intergranular diffusion of magnesium along the Σ5(310)[001] symmetrical tilt boundary of bcc molybdenum; RPBE (remark: the same calculation in r2SCAN missed its lab check; may depend on the cell's width); [001] diffusion activation energy, migration plus any defect formation 2.80 eV; [1-30] diffusion activation energy, migration plus any defect formation 2.80 eV; minimum activation energy over directions, referenced to bulk diffusion -1.07 eV; Qgb − Qv + E_seg (minimum over directions, E_seg < 0 for segregation) -1.28 eV
F diffusion in fcc Cu (bulk); DFT (PBEsol) (remark: the same calculation in r2SCAN missed its lab check); overall diffusion activation energy (migration plus any defect formation) 1.21 eV
bulk diffusion of Cl in Ru; r2SCAN meta-GGA (remark: this method missed its lab check); overall diffusion activation energy (migration plus any defect formation) 4.01 eV
Zr diffusion along the Σ11 (113)[1-10] symmetric tilt grain boundary in fcc Al; RPBE (remark: the same calculation in r2SCAN missed its lab check); [1-10] diffusion activation energy, migration plus any defect formation 1.40 eV; [33-2] diffusion activation energy, migration plus any defect formation 1.90 eV; minimum activation energy over directions, referenced to bulk diffusion -0.37 eV; Qgb − Qv + E_seg (minimum over directions, E_seg < 0 for segregation) -0.70 eV